formula  symmetry  case  functional  remark  result  measured
tetragonal Sc-Ir-Zn compound Sc3Ir2Zn  P4/mmm  -  r2SCAN meta-GGA  -  cell volume per atom 17.2 Å³ per atom  -
rhombohedral potassium niobate  R3m  (11-20) plane strained biaxially by -1.5%  SCAN+rVV10  -  calculated E_gap 2.47 eV  -
monoclinic chromium tungsten phosphide (CrWP8)  C2  -  PBEsol+DMFT  -  maximum long-time d-shell magnetic moment in the paramagnetic phase 0.086 μ_B; largest instantaneous d-shell moment m_inst 1.826 μ_B; mass enhancement m*/m 1.083  -
cubic magnesium tin nitride (MgSn3N4)  Pm-3m  -  PET-OMat-S (machine-learned potential)  -  Hill-averaged shear modulus GH 82.21 GPa; Young's modulus (Voigt–Reuss–Hill average) 204.6 GPa; C11 218.8 GPa; C12 90.48 GPa; C44 97.04 GPa; Poisson's ratio (Voigt–Reuss–Hill average) 0.244  -
monoclinic indium germanate  C2/m  external pressure of 9 GPa  DFT-LDA  -  harmonic average of the effective mass of holes over crystal directions 1.642 m₀  -
hexagonal Pt-Cu-In compound PtCu6In  P-6m2  -  r2SCAN meta-GGA  -  density 10.94 g/cc; average nearest-neighbour interatomic distance 2.585 angstrom; a 5.307 angstrom; unit cell dimension c 4.304 angstrom; mean distance d_avg of the 12 nearest atoms from the Pt site 2.656 angstrom  -
tetragonal GePbC  I-4m2  -  DFT-LDA  doubtful: it includes the strain energy of another functional's geometry  ΔHf 0.99 eV/atom  -
tetragonal cesium yttrium indium iodide (Cs2YInI6)  P4/mmm  -  r2SCAN meta-GGA  -  ΔHf -1.56 eV/atom  -
orthorhombic chlorogermane  Cmc21  external pressure of 4 GPa  HSE06+D3  -  a 6.492 angstrom; lattice parameter b 5.128 angstrom; unit cell dimension c 7.753 angstrom; density 2.860 g/cc; average nearest-neighbour interatomic distance 1.646 angstrom; shortest Ge nearest-neighbour distance 1.504 angstrom  -
monoclinic AgInS2O8  C2/m  -  GGA-PBEsol  -  ΔHf -1.33 eV/atom  -
perovskite LuGaO3  -  -  r2SCAN meta-GGA  -  density 9.044 g/cc; average nearest-neighbour interatomic distance 2.022 angstrom; a 5.514 angstrom; lattice parameter b 7.507 angstrom; unit cell dimension c 5.193 angstrom; shortest Ga nearest-neighbor distance 1.979 angstrom  LuGaO3 (phase not stated): density 8.8 g/cm³
tetragonal Co-Ni-Ga compound CoNi2Ga  P4/mmm  -  v2-sregTM  -  magnetic moment 0.52 μB/atom  -
trigonal Fe-Pd compound Fe5Pd  P-3m1  -  WC  -  magnetic moment 2.25 μB/atom  -
Pd8Zn2Sb  C2/m  -  PET-OMat-S (machine-learned potential)  -  ΔHf -0.39 eV/atom  -
1T-tantalum ditelluride  P-3m1  -  RPA@r2SCAN  -  ΔHf -0.39 eV/atom  -
monoclinic Fe-Ni compound Fe3Ni  P2/m  -  rev-vdW-DF2  -  cell volume per atom 11.3 Å³ per atom  -